DFT results

[vdW-DF] GaSe₂, freestanding sheet: CBM depth below vacuum = 3.57 eV
[optPBE-vdW] ScBi₃S₆ (001) [P2₁/m], 11.0 Å thick: CBM depth below vacuum = 3.96 eV
[r²SCAN] Cs₂RuO₂Cl₄ (100) [I4/mmm], 3.6 Å thick: CBM depth below vacuum = 4.79 eV
[SOGGA] gallium tantalate (GaTaO₄) [C2/m], (001) surface plane, 12.8 Å thick: CBM depth below vacuum = 3.25 eV